DFT results

Ti$_5$Zn$_2$Ga$_5$ in C2/m, #12 | DFT-HSE06 | density of states within about 0.4 eV of the Fermi energy 0.390 states/eV per atom
TaNbW2S8 in P-6m2, neutral W vacancy, 48-atom cell | DFT-r2SCAN | density of states within about 0.4 eV of the Fermi energy 0.474 states/eV per atom